Simulation summary

At the r2SCAN meta-GGA level, ZrPd<sub>7</sub>Ge<sub>2</sub> [I4/mmm] shows a volume per atom of 16.2 A^3/atom.

At the r2SCAN meta-GGA level, Mg4Ag15Al [P4/mmm] shows a volume per atom of 17.3 A^3/atom.

According to r2SCAN+rVV10, Rb2LuScS4 [P-3m1] has a volume per atom of 24.8 A^3/atom.

According to r2SCAN meta-GGA, Co3Cu2Al8 [Cmmm] has a volume per atom of 14.1 A^3/atom.

At the r2SCAN meta-GGA level, Ir<sub>2</sub>GeSb [Pmc2<sub>1</sub>] shows a volume per atom of 17.4 A^3/atom.

At the r2SCAN meta-GGA level, Mn2PdCuN [P4/mmm] shows a volume per atom of 12.2 A^3/atom.

According to r2SCAN+rVV10, YGaTe<sub>3</sub> [Ama2] has a volume per atom of 35.6 A^3/atom.

At the r2SCAN+rVV10 level, TlGa2UBr8 [P2/m] shows a volume per atom of 36.0 A^3/atom.

At the r2SCAN+rVV10 level, AgPbZnCl<sub>5</sub> [C2/c] shows a volume per atom of 27.6 A^3/atom.

According to r2SCAN meta-GGA, SrCr<sub>4</sub>S<sub>7</sub> [P2<sub>1</sub>] has a volume per atom of 18.9 A^3/atom.

At the r2SCAN+U level, Ca<sub>2</sub>CrVO<sub>7</sub> [Cm] shows a volume per atom of 14.6 A^3/atom.

According to r2SCAN meta-GGA, HfPd9Zn2 [P4/mmm] has a volume per atom of 15.0 A^3/atom.